CaIrFeP2 [I-4m2, no. 119]
functional: DFT-PBEsol
atomic volume: 15 Å³ per atom

NaCuHgSnTe4 [I-4, no. 82]
functional: DFT-r2SCAN
remark: doubtful: the gap is so narrow that the bands may be crossed or inverted
calculated direct gap Eg,dir: 0.017 eV

C10H6I6N2O2 [P-1, no. 2]
functional: SevenNet-0+D3(BJ) (machine-learned potential)
remark: doubtful: it relaxed to a cell whose proportions differ from the given one's by over 8%
polycrystalline shear modulus in the Voigt-Reuss-Hill approximation: 5.01 GPa
aggregate Young's modulus Y (VRH): 13.17 GPa
Poisson's ratio (Voigt–Reuss–Hill average): 0.314
longitudinal wave velocity of the polycrystalline aggregate: 2.306 km/s
vt (polycrystal): 1.200 km/s
elastic-constant Debye temperature TD: 154.3 K

Ti2TaMoC3 [P-1, no. 2]
functional: DFT-HSE06
calculated band gap: 0.0 eV

WZnAl2 [I-4m2, no. 119]
functional: DFT-PBEsol
atomic volume: 14 Å³ per atom

PtCo4Pd [P3m1, no. 156]
functional: DFT-PBEsol
near-Fermi-level density of states (DOS, window half-width ≈ 0.2 eV): 0.831 states/eV per atom
spin polarization around the Fermi energy: -56.94 %
maximum local spin moment: 1.799 Bohr magnetons

Pb4Hg4S7Se [P3m1, no. 156]
functional: DFT-HSE06
calculated band gap: 0.6 eV

Mn3Fe2IrSi6 [C2/m, no. 12]
functional: DFT-r2SCAN
crystal density: 8.136 g/cc
average nearest-neighbor distance ⟨dNN⟩: 2.366 Å
a: 7.910 Å
lattice constant b: 5.581 Å
c-axis length: 6.220 Å
β (conventional cell): 108.7 degrees